the reaction CH4* → CH3* + H* on Si-terminated Mo3Si(110) by harmonic transition-state theory on rev-vdW-DF2 (remark: this method missed its lab check on barriers; the barrier may be too low, as DFT didn't follow the whole path) → log10 of the forward rate constant in s⁻¹ at 200 °C -0.2, log10 of the forward rate constant in s⁻¹ at 300 °C 1.5, log10 of the forward rate constant in s⁻¹ at 400 °C 2.7, log10(k_rev/s⁻¹) at 300 °C, per site at unit coverages 5.2, log10 of the reactive uptake coefficient per gas-surface collision at T = 300 °C -9.8
reaction Rh(Me-amd)* → Rh(CH3NC(CH3)NCH2)* + H* on Al/Rh-terminated RhAl(110), Me-amd: N,N'-dimethylacetamidinate by harmonic transition-state theory on r²SCAN+rVV10//rev-vdW-DF2 (remark: the same calculation in rev-vdW-DF2 missed its lab check on barriers; the barrier may be too low, as DFT didn't follow the whole path) → log10 of the forward rate constant in s⁻¹ at 200 °C 7.5, log10 of the forward rate constant in s⁻¹ at 300 °C 8.6, log10 of the forward rate constant in s⁻¹ at 400 °C 9.4, log10(k_rev/s⁻¹) at 300 °C, per site at unit coverages 5.0
CH2CH* → CH2* + CH* on Pt(111) by harmonic transition-state theory on optB88-vdW//rev-vdW-DF2 (remark: the same calculation in rev-vdW-DF2 missed its lab check on barriers) → log10 of the forward rate constant in s⁻¹ at 200 °C -3.1, log10 of the forward rate constant in s⁻¹ at 300 °C -0.2, log10 of the forward rate constant in s⁻¹ at 400 °C 1.8, log10(k_rev/s⁻¹) at 300 °C, per site at unit coverages -0.9
decomposition of chemisorbed or physisorbed Ti(NH2)I4 to surface-bound Ti(NH2)I3 and I on N/Ti-terminated TiN(100) by harmonic transition-state theory on optB88-vdW//rev-vdW-DF2 (remark: the same calculation in rev-vdW-DF2 missed its lab check on barriers) → log10 of the forward rate constant in s⁻¹ at 200 °C 9.8, log10 of the forward rate constant in s⁻¹ at 300 °C 10.3, log10 of the forward rate constant in s⁻¹ at 400 °C 10.6, log10(k_rev/s⁻¹) at 300 °C, per site at unit coverages 0.5
the reaction Sc(Cp)* + H* → Sc* + CpH* on Al/Sc-terminated Al3Sc(111) by harmonic transition-state theory on r²SCAN+rVV10//rev-vdW-DF2 (remark: the same calculation in rev-vdW-DF2 missed its lab check on barriers; the saddle is only one stage's, and another may be higher; DFT didn't follow the whole path) → common logarithm of the rate constant of the forward reaction in s⁻¹ per site, at 200 °C and unit coverages -22.1, common logarithm of the rate constant of the forward reaction in s⁻¹ per site, at 300 °C and unit coverages -16.1, common logarithm of the rate constant of the forward reaction in s⁻¹ per site, at 400 °C and unit coverages -11.9, log10(k_rev/s⁻¹) at 300 °C, per site at unit coverages 5.8
carbon-depositing step CH3C* → CH3* + C* on the (10-11) face of ruthenium by harmonic transition-state theory on r²SCAN+rVV10//rev-vdW-DF2 (remark: the same calculation in rev-vdW-DF2 missed its lab check on barriers) → log10 of the forward rate constant in s⁻¹ at 200 °C -0.6, log10 of the forward rate constant in s⁻¹ at 300 °C 1.8, log10 of the forward rate constant in s⁻¹ at 400 °C 3.5, log10(k_rev/s⁻¹) at 300 °C, per site at unit coverages -1.2
the reaction CH3C(CH3)NCHC* → CH3C(CH2)NCHC* + H* on Si-terminated CoSi2(111) by harmonic transition-state theory on RPBE//rev-vdW-DF2 → log10 of the forward rate constant in s⁻¹ at 200 °C 4.3, log10 of the forward rate constant in s⁻¹ at 300 °C 5.8, log10 of the forward rate constant in s⁻¹ at 400 °C 6.8, log10(k_rev/s⁻¹) at 300 °C, per site at unit coverages 10.4
the reaction C2H2* → 2 CH* on Al-terminated Al3Ti(110) by harmonic transition-state theory on RPBE//rev-vdW-DF2 → log10 of the forward rate constant in s⁻¹ at 200 °C 5.9, log10 of the forward rate constant in s⁻¹ at 300 °C 7.2, log10 of the forward rate constant in s⁻¹ at 400 °C 8.2, log10(k_rev/s⁻¹) at 300 °C, per site at unit coverages 8.9, log10 of the reactive uptake coefficient per gas-surface collision at T = 300 °C 0.0